Simulation summary

Vanadium (V, which isn't a vacancy) on Ti's site in rutile TiO2 [P42/mnm] (charge 0, spin 1/2, about C2v symmetry, nucleus: Ti with 6 O at 1.94 to 1.98 Å, 3.58 Å from the atom with the most spin, mean of 4 alike) was studied in PBEsol on HSE06 geometries (remark: not checked against measurements; its structure isn't quite that of the measured centre), where its nuclear quadrupole coupling constant CQ of ⁴⁷Ti equals -15.4 MHz.
Within DD-PBE0 on HSE06 geometries, a nearest-neighbor Ti_{Hf}–Zr_{Hf} pair in ferroelectric orthorhombic HfO2 (charge -2, spin 1, about C1 symmetry, nucleus: Ti with 7 O at 2.15 to 2.40 Å, part of the defect and with the most spin) (remark: not checked against measurements; the electron may be partly the host's own) is found to have a nuclear quadrupole coupling constant CQ of ⁴⁷Ti of -25.6 MHz.